Calculated properties

α-cristobalite SiO2(101) with 4.9 single silanols per nm², reaction Al-O-H* + InMe3 → Al-O-InMe2* + CH4 (next cycle's ligand exchange; following O-H* + AlMe3 → O-AlMe2* + CH4 and then O-AlMe2* + H2O → O-AlMe(OH)* + CH4 and then O-AlMe(OH)* + H2O → O-Al(OH)2* + CH4; the grafted Al is bonded to one O and one OH of the surface), 1.63 nm² cell
functional: transition-state theory on r2SCAN+rVV10
remark: this method missed its lab check on barriers; the reference surface relaxed to a lower form; the starting fragment isn't quite the equation's
log10(k/s⁻¹) from the adsorbed state at 100 °C: 9.0
log10(k/s⁻¹) from the adsorbed state at 200 °C: 9.8
log10(k/s⁻¹) from the adsorbed state at 300 °C: 10.3
log10(k/s⁻¹) from the adsorbed state at 400 °C: 10.7